Calculated properties

dehydrated a-SiO2 surface carrying free OH groups (1.4 per nm²) alongside strained, exposed Si atoms, O atom (bonded to C, and to Si of the surface) of intact adsorbed acetylacetone (enol), areal coverage of 0.69 per square nanometer by PBEsol ΔSCF on r²SCAN+rVV10 geometries (remark: its lab check passed, but had no case like this; one small patch, and a learned potential made the glass; the surface is metastable, as it has a lower form; at best metastable, as a reacted form is lower) → BE(O 1s) relative to E_vac of the surface prior to adsorption (single-line experimental calibration) 538.82 eV, O 1s BE shift from the substrate signal 0.64 eV
pristine α-Al2O3(0001), O atom (bonded to C and Si, and to Al of the surface) of intact adsorbed Si(OEt)4, areal coverage of 0.73 per square nanometer by PBEsol ΔSCF on r²SCAN+rVV10 geometries (remark: its lab check passed, but had no case like this) → BE(O 1s) relative to E_vac of the surface prior to adsorption (single-line experimental calibration) 538.99 eV, O 1s BE shift from the substrate signal 3.53 eV
hydroxylated (-111) surface of monoclinic HfO2 with 2.3 terminal and 2.3 bridging OH groups per nm², O atom (bonded to H and C, and to Hf of the surface; donating an H bond to O) of intact adsorbed EtOH, areal coverage of 0.76 per square nanometer by HSE06 ΔSCF on r²SCAN+rVV10 geometries (remark: its lab check passed, but had no case like this) → BE(O 1s) relative to E_vac of the surface prior to adsorption (single-line experimental calibration) 537.83 eV, O 1s BE shift from the substrate signal 2.64 eV